First-principles data

MgLa<sub>2</sub>Pd<sub>2</sub> (P4/mbm, no. 127), neutral Pd vacancy defect (Vac<sub>Pd</sub>), supercell size: 30 atoms / r²SCAN / mean outward shift of the defect site's first shell of neighbours: 0.024 Å / largest shift of a host atom: 0.099 Å